{"compound": "amorphous SiO2 with 4.1 OH per nm²", "system": "band of the antisymmetric C-H stretch of CH3 bonded to N (mixed with the symmetric C-H stretch of CH3 bonded to C; antisymmetric C-H stretch of CH2 bonded to C and N; the lower in wavenumber of 2 such; one mode per cell) at the reacting site after the step (O)2Hf(NEtMe)2* + H2O → (O)2Hf(NEtMe)(OH)* + HNEtMe (earlier: Hf(NEtMe)4 binds at O-H and loses NEtMe as HNEtMe, then the grafted group loses NEtMe as HNEtMe to another O-H), 1.5 nm² cell", "method": "rev-vdW-DF2", "remark": "one small patch, and a learned potential made the glass; the product may have lower forms", "d_avg of the bonds involved in the stretching mode [Å]": 1.108}